Simulation summary

At the HSE06 level, a two-dimensional crystal of SnPtS$_4$ (uniaxial strain of +3% parallel to the shortest primitive vector) shows a calculated band-gap energy of 2.23 eV.

According to HSE06@PBE, Zr2GeSiO8 in I-4 (-1.2% uniaxial strain along [110]) has a calculated band-gap energy of 6.04 eV.